Computed values

trigonal Cs₃Rb(SeO₃)₂ (P3̄m1, No. 164) by r2SCAN+rVV10 -> field gradient Vzz (O) 13.5 ×10²¹ V/m², field gradient's asymmetry (O) 0.10, quadrupole coupling size (O) 8.33 MHz, highest NQR line (O) 2.49 MHz
SrCaRuO4 (I4mm), 99Ru Mössbauer spectrum by r2SCAN meta-GGA -> isomer shift against Ru metal (Ru) -0.25 mm/s, quadrupole coupling (Ru) -0.15 mm/s, field gradient Vzz (Ru) -1.99 ×10²¹ V/m², field gradient's asymmetry (Ru) 0.00
trigonal zinc cobalt oxide Zn₄CoO₅ (P3m1, No. 156) by r2SCAN+U -> hole mass (in the ab plane) 4.5 m_e
cubic americium hafnium oxide Am₂Hf₂O₇ (Fd3̄m, No. 227) by r2SCAN meta-GGA -> other spins edge below the valence band top 2.18 eV, other spins edge above the conduction band bottom 1.63 eV
monoclinic calcium yttrium scandium arsenide CaY₂ScAs₄ (P2/m, No. 10) by r2SCAN meta-GGA -> nearest neighbours (Sc–As) 2.82 Å, nearest neighbours (Y–As) 2.86 Å, nearest neighbours (Ca–As) 2.91 Å
orthorhombic AsTe₂ (Pnma, No. 62) by r2SCAN+rVV10 -> mean interband ε2 from 800 to 2500 nm 24
trigonal V₂W₆Mo intermetallic (P3̄m1, No. 164) by r2SCAN meta-GGA -> states at the Fermi level per eV per atom of its element (V 3d) 0.53, states at the Fermi level per eV per atom of its element (W 5d) 0.26, states at the Fermi level per eV per atom of its element (Mo 4d) 0.29
triclinic MnGa₂TeS₃ (P1, No. 1) by r2SCAN meta-GGA -> nearest neighbours (Ga–S) 2.29 Å, nearest neighbours (Mn–S) 2.42 Å, nearest neighbours (Ga–Te) 2.59 Å
C12H12FNO3 (P-1) by r2SCAN+rVV10 -> electrons per atom (filled shells, N 2p) 3.6, band centre from the valence band top (filled shells, N 2p) -6.72 eV, electrons per atom (filled shells, F 2p) 5.3, band centre from the valence band top (filled shells, F 2p) -6.38 eV
BaFe2(P2O7)F2 (Pmmn) by r2SCAN+U -> mean Bader charge (Ba) 1.73 e, mean Bader charge (Fe) 1.56 e, mean Bader charge (P) 3.88 e, mean Bader charge (O) -1.56 e, mean Bader charge (F) -0.84 e
trigonal Mo₂TeSe₃ (P3m1, No. 156) by r2SCAN+rVV10 -> energy above hull 21 meV/atom, cohesive energy 4.39 eV/atom, density 7.06 g/cm³, formation energy with spin-orbit coupling -0.617 eV/atom
WPt2 (Immm) by r2SCAN meta-GGA -> states at the Fermi level per eV per atom of its element (W 5d) 0.83, states at the Fermi level per eV per atom of its element (Pt 5d) 0.32
La3Y2Ga3O12 (Ia-3d) by r2SCAN meta-GGA -> energy of formation -3.21 eV per atom
hexagonal TaRu₃ intermetallic (P6̄m2, No. 187) by r2SCAN meta-GGA -> states at Fermi level with spin-orbit coupling 0.92 per eV per atom, cohesive energy with spin-orbit coupling 6.42 eV/atom
Lu2CoGa8 (P4/mmm) by r2SCAN meta-GGA -> electrons per atom (filled shells, Lu 5d) 2.6, band centre from the Fermi level (filled shells, Lu 5d) -3.18 eV, electrons per atom (filled shells, Lu 4f) 14, band centre from the Fermi level (filled shells, Lu 4f) -4.94 eV, electrons per atom (filled shells, Co 3d) 8.0, band centre from the Fermi level (filled shells, Co 3d) -1.88 eV
PbTmInCl6 (P-31c) by r2SCAN+rVV10 -> electron density of states mass 1.3 m_e, effective density of conduction states at 300 K 3.7e+19 per cm³, distance to the next conduction band 0.03 eV, hole mass 2.4 m_e, hole density of states mass 2.9 m_e, effective density of valence states at 300 K 1.2e+20 per cm³